Computed values

Compound & Symmetry & Method & Remark & Effective mass of electrons [m_e] \\
\hline
Al₅As₄Sb & I-4m2, tetragonal & optB86b-vdW & doubtful & 0.35 \\
BeCuP & F-43m, cubic & AM05 & - & 0.43 \\
Mg3Zn4Se7 & R3 & DFT-r2SCAN & - & 0.17 \\
Ca2AlAsO6 & Fm-3m & DFT (LDA) & - & 0.39 \\
Rb₂Li₄PSb & Pmm2, orthorhombic & PBEsol+D4 & - & 0.25 \\
AgH₄MoNSe₄ & I-4, tetragonal & vdW-DF-C09 & - & 2.09 \\
TaNbSb₂O₁₀ & Amm2, orthorhombic & DFT-r2SCAN & - & 1.05 \\
Mn2OSe & Fdd2 & DFT-PBEsol & doubtful: it relaxed to a cell whose proportions differ from the given one's by over 8% & 1.42 \\
LiZrRhSi & F-43m & BEEF-vdW & doubtful & 4.69 \\
GeCdZn₅Se₇ & R3m, rhombohedral & DFT (LDA) & - & 0.15 \\
AlGaNb2O8 & Cm & DFT-r2SCAN & doubtful & 1.47 \\
BaSrAlTaO6 & F-43m & DFT-PBEsol & - & 0.80 \\
AuSnAs & R3m & DFT-r2SCAN & doubtful & 0.08 \\
KRb₃Sr₄Bi₄ & I4mm, tetragonal & DFT-r2SCAN & - & 0.19 \\
Cd₃HgSSe₃ & Pm, monoclinic & DFT-r2SCAN & - & 0.07 \\
Y₂AlGaW₂O₁₂ & P-3, trigonal & mBEEF & - & 1.17 \\